First-principles data

Crystal	Space group	Case	Functional	Remark	Result
alpha-Al2O3	R-3c, No. 167	substitutional Os impurity at the Al site (Os_Al), N↑ − N↓ equivalent to 1 μB at q = 0 and 0 μB at q = -1	r2SCAN meta-GGA	such values missed their lab check	spectral width of the emission at T = 0 K (e⁻ capture, initial q = 0) 0.67 eV; luminescence band width at 0 K for capture of a hole by the defect with charge -1 0.70 eV
AlFI3_ad → AlFI2_ad + I_ad on Al-terminated γ-TiAl (110)	-	-	rev-vdW-DF2	this method missed its lab check	barrier height from the adsorbed reactant to the transition state 0.47 eV
Cl on the W site at the (103)[010] symmetric tilt grain boundary in C11b WSi2	-	one impurity atom per 1.00 nm²	r2SCAN meta-GGA	not checked against measurements; a lower, rearranged form isn't counted	change in ideal work of separation per segregant atom, Rice-Wang thermodynamic model, segregant remaining at its as-fractured site (negative if embrittling) -6.04 eV; work of separation with solute minus that without, per area (solute not moved to another surface site after cleavage) -0.97 J/m2; surface binding energy of the solute with respect to a substitutional site in bulk WSi2, solute left in place on cleavage, negative for binding -7.36 eV
5-layer stack of GaSe in AbbA CaaC AbbA CaaC AbbA stacking	-	atomic planes listed from the bottom, A/B/C for anions and a/b/c for cations	DFT-LDA	not checked against measurements	vacuum-aligned VBM (upper-side vacuum) -5.276 eV; conduction band edge with respect to the vacuum level above the slab -4.168 eV
bare Ru(0001)	-	reaction Ru(PhEt)(Et-chd) → Ru(PhEt)* + Et-chd* (Ru(PhEt)(Et-chd) = (1-ethyl-1,4-cyclohexadiene)(ethylbenzene)ruthenium), 1.01 nm² cell	r2SCAN+rVV10	-	lower bound on the saddle-point imaginary frequency 103 cm-1; zero-point correction to the TS energy referenced to the separated reactants -0.16 eV
nitrogen substituting for oxygen in amorphous InGaZnO4	-	fourfold O site in the pristine host, with Zn at 1.91 Å and In at 2.09, 2.18 and 2.27 Å	HISS	a learned potential made the glass; not checked against measurements, and a related check on crystals missed; a single hole may be bound too weakly; one site in one model	E_c − ε(+1/0) 2.35 eV; E_c − ε(0/-1) 1.55 eV; ε(+1/0) − E_v 1.21 eV; ε(0/-1) − E_v 2.00 eV
Al3Zr	I4/mmm, No. 139	O atoms randomly occupying interstitial sites, D0_23 structure, 2.9 defects per 100 lattice sites	r2SCAN on PBEsol geometries	-	density of states at the Fermi level 0.27 states/(eV atom)
BaPb3	R-3m, No. 166	r2SCAN-optimized geometry	DFT (PBEsol)	-	ballistic conductance per unit area across the (0001) plane 0.485 ×10¹⁵ S/m²; ballistic conductance per unit area across the (10-10) plane 0.273 ×10¹⁵ S/m²; ballistic conductance per unit area across the (11-20) plane 0.268 ×10¹⁵ S/m²; ballistic conductance per unit area across the (10-11) plane 0.281 ×10¹⁵ S/m²
transition state for the protolysis reaction PtCl2(CO)2 + CH3CH(CH3)OH → Pt(CH3CH(CH3)O)Cl(CO)2 + HCl in the gas phase	-	singlet pathway, elementary step 1 of 2	ωB97X-D3(BJ)	-	H-Cl internuclear distance for the bond formed in going from reactants to products 2.03 Å; Mayer bond order of the H–Cl bond formed in the reaction 0.17
gas-phase electron-impact dissociative ionization BiI + e⁻ → Bi⁺ + I + 2e⁻	-	-	PBE0-D3(BJ)//ωB97X-D3(BJ)	not checked against measurements; an atom's spin-orbit lowering may be too small	thermodynamic energy threshold E_thr at 0 K 9.59 eV
CuAl2	I4/mcm, No. 140	unsupported (110) film with a thickness of 0.57 nm, made, 5 atomic planes, both surfaces truncated at the Al plane 1.35 Å above the next Al plane, ordered array of 4.9 F adatoms per nm² on the upper surface	PBEsol on rescaled r2SCAN geometries	this method missed its lab check on elements' work functions	work function Φ averaged over both faces 4.39 eV
an isolated pair of neutral W and Re atoms	-	lowest electronic state found, spin-unrestricted	scalar-relativistic PBE0	unlike r2SCAN's	N↑ − N↓ at 0.6 Å separation 3